Computed values

polar Pca2_1 Hf$_{0.5}$Zr$_{0.5}$O$_2$(001) slab between the (110) faces of two tungsten electrodes shorted together, 8 cation planes thick, ordered alloy, bcc W strained to fit the film, abrupt single-domain model, polarization counted from cubic fluorite, with Mo in place of all the outermost cations and 1 O added for each outermost cation at its top interface, polarized toward the top interface
functional: TASK on r2SCAN+rVV10 geometries
remark: the same calculation in HSE06 missed its lab check
electron injection barrier at the electrode from which the polarization points away: 1.91 eV
n-type SBH (polarization into the interface): 2.66 eV
hole Schottky barrier height with polarization pointing away from the interface: 3.45 eV
φ$_{Bp}$ at the interface where P points from the film into the electrode: 2.70 eV

hydroxylated (0001) surface of α-Al$_2$O$_3$ at a bridging OH coverage of 15.3 nm⁻², band of the O-H stretch of hydrogen-bonded OH bonded to two Al (the higher in wavenumber of 2 such; one mode per cell) at the reacting site after the step O-H* + SiPh(OMe)3 → O-SiPh(OMe)2* + MeOH, 1.4 nm² per periodic cell
functional: r2SCAN+rVV10
remark: such values missed their lab check in r2SCAN+rVV10; the product may have lower forms
vibrational frequency in the harmonic approximation: 3771 cm-1
vibrational wavenumber in the harmonic approximation with hydrogen exchanged for deuterium: 2746 cm-1